When V substituting for Cr in K2MgH4Cr2O10 in P-1 (1 in 6) is calculated with DFT-r2SCAN (remark: doubtful: the cell isn't fully relaxed), the substitution energy is 0.07 eV.

We ran r²SCAN-L on an As(Al) center in delafossite AlCuO2 in R-3m (1 in 7) (remark: doubtful: it includes the strain energy of another functional's geometry) and found that its substitution energy is 7.17 eV.

We ran DFT-r2SCAN on a Pt(Pd) center in L12 Pd3V (1 in 24) (remark: doubtful: the cells may differ in a second way, such as a distortion that only some of them made, so their differences needn't come from the stated change) and found that its substitution energy is -0.74 eV.

We ran PET-OMat-S (machine-learned potential) on an Al(Sn) center in SnInAu in P4_2/mmc (1 in 8) and found that its substitution energy is -0.13 eV.